[hybrid DFT (HSE06)] ZnMoN₂ [R3m]: K_HSE06 = 269 GPa, shear modulus (HSE06) = 118 GPa, HSE06 Young's modulus = 308 GPa